Computed values

Crystal & Case & Functional & Remark & log10 uptake selectivity (rate on H-terminated Si over rate on SiO$_2$) at 250 °C & log10 uptake selectivity (rate on H-terminated Si over rate on SiO$_2$) at 400 °C & log10 uptake selectivity (rate on H-terminated Si over rate on SiO$_2$) at 550 °C \\
\hline
2×1 reconstruction of Si(100) saturated with one H per dimer atom, compared against amorphous SiO$_2$ carrying 4.1 OH per nm² & initial uptake of MoCl5 after the inhibitor butylphosphonic acid (100 Pa; a layer with a one-molecule gap in each cell wherever it stays), under 10 Pa of precursor & transition-state theory on r²SCAN+rVV10 (no better than guessing on published processes) & this method missed its lab check on sticking probabilities; first steps on ideal surfaces, not a film's selectivity; one patch of a glass that a learned potential made; the slab has a lower form; this approach missed its lab check on selectivity & -4.0 & -3.7 & -3.5 \\